Calculated properties

1. OH-terminated monoclinic HfO₂(1̄11) (2.3 terminal and 2.3 bridging OH nm⁻²), reaction O-H* + Ru(EtCp)2 → O-Ru(EtCp)* + EtCpH (Ru(EtCp)2 = bis(ethylcyclopentadienyl)ruthenium) at a full inhibitor layer of (dimethylamino)trimethylsilane (bound by SiMe3(NMe2) + H* → SiC3H9* + C2H7N; 3.1 per nm²), 1.31 nm² supercell, gas pressure 10 Pa: transition-state theory on rev-vdW-DF2//r2SCAN+rVV10 (remark: not checked against measurements; crowded by its periodic images; from a constrained structure, not a true saddle; with estimated vibrations) log10 of the forward rate constant from the adsorbed state (s⁻¹) at 250 °C -46.6